Within DFT-HSE06, copper(I) iodide-V is found to have a calculated E_gap of 2.19 eV. When CuI (zincblende, F-43m) is measured, the band gap is 3.1 eV.

Within optB86b-vdW, Al₂YLaO₆ in #121 is found to have a conduction-band effective mass of 0.68 m_0.

Within SevenNet-0 (machine-learned potential), SnMgO₂ in #166 is found to have an atomic volume of 12.2 Å^3/atom.

Within PET-MAD-S 1.6 (machine-learned potential), WS3 in P6/mmm is found to have an elastic tensor component C44 of 18.08 GPa.

Within HSE06@PBE, magnesium oxide in #225 ((001)-plane biaxial strain: -2.4%) is found to have a calculated direct gap E_g,dir of 6.489 eV. When unstrained MgO (rocksalt, Fm-3m) is measured, the band gap is 7.5 eV (approximate value).

Within DFT-PBEsol, MoNbO₅ in #38 (-1.5% uniaxial deformation along [001], cell otherwise fixed) is found to have an average nearest-neighbour interatomic distance of 1.894 Å, a distance from molybdenum to the closest atom in its first coordination shell of 1.898 Å and a maximum first-shell bond length around molybdenum of 2.061 Å.

Al₈C₄S₃O in #160 (biaxially strained by +1.5% in the (0001) plane, cell otherwise fixed) was studied in DFT-PBEsol, where its conduction-band effective mass equals 0.31 m_0.

Ti₂BiLiO₆ in #146 (biaxially strained by +2% in the (0001) plane, cell otherwise fixed) was studied in DFT-r2SCAN (remark: doubtful), where its distance from bismuth to the closest atom in its first coordination shell equals 2.287 Å.

Within DFT-PBE, Pt₂Ba in #227 is found to have a DOS near E_F (about ±0.2 eV) of 0.551 states/eV per atom, a Voigt–Reuss–Hill shear modulus of 38.19 GPa, a modulus of elasticity (Hill average) of 102.0 GPa, an elastic tensor component C11 of 144.3 GPa, an elastic tensor component C12 of 82.16 GPa and an elastic tensor component C44 of 43.85 GPa.

Within DFT-HSE06, a sheet of Pt3SSe5 (remark: doubtful) is found to have a VBM depth below vacuum of 6.46 eV.

Within DFT-PBEsol, TaSi₅C₅Sn in #8 is found to have a calculated E_gap of 0.00 eV.

Sc4YN5 in R-3m was studied in DFT (LDA), where its calculated density equals 4.887 g cm⁻³, its average nearest-neighbour interatomic distance equals 2.248 Å, its cell length a equals 3.193 Å, its c equals 39.12 Å and its average nearest-neighbor distance at the 6-coordinate Y site equals 2.340 Å.